r2SCAN with independent particles and G0W0's gap, at 589 nm gives InAlO<sub>3</sub> in P6<sub>3</sub>/mmc (gap: G0W0, wavelength: 589, thickness: 500) a real part of the refractive index at 589 nm (provided the direct gap exceeds the photon energy) of 1.82 and a birefringence at 589 nm (if below the direct band gap) of 0.043.